Computed values

1. rhombohedral Mg₂GaBiO₆ (space group R3), neutral Vac_Bi center, supercell size: 40 atoms: r²SCAN average displacement of first-nearest-neighbor atoms away from the defect site 0.188 Å, largest atomic shift in the host crystal 0.203 Å
2. BiNbO4 (space group C2/c): HSE unit-cell parameter a 7.140 Å, lattice parameter b 11.24 Å, cell parameter along the c axis 5.080 Å, theoretical density 7.745 g/cm^3, avg. NN distance r_NN 1.966 Å, lattice angle β of the conventional cell 129.7 degrees; vs experimental value: BiNbO4 (phase not stated): density 7.297 g/cm³ (from XRD lattice parameters)
3. AlN (space group Fm-3m), Au substituting for Al, 1 in 16: r²SCAN total spin magnetic moment of the cell 2 Bohr magnetons, max. atomic spin moment m_s 0.790 Bohr magnetons
4. monoclinic HfW₂TiSi₄ (space group Pm), Sc_Ti center, 1 out of 4: r²SCAN DOS within ~0.4 eV of E_F 0.447 states/eV per atom
5. tetragonal MgCd₄O₅ (space group I4/mmm): GGA-PBEsol elastic tensor component C33 218.0 GPa, elastic tensor component C44 53.66 GPa, polycrystalline Poisson's ratio ν (Hill average) 0.334, longitudinal sound velocity v_l (polycrystalline) 5.414 km s⁻¹, polycrystalline transverse sound velocity 2.701 km s⁻¹, Debye characteristic temperature from elastic data 390.4 K
6. ZnAlPS (space group R3m), (11-20) surface, 9.6 Å film: r²SCAN E_vac − E_VBM 6.05 eV
7. orthorhombic AgMnTiS₄ (space group Imma), Cu_Ag center, 1 out of 4: vdW-DF2 (remark: doubtful: it includes the strain energy of another functional's geometry) substitutional energy -0.41 eV
8. IrCoGe4 (space group P4/mmm), (101) surface, 13.3 Å film: LDA DOS within ~0.2 eV of E_F 0.483 states/eV per atom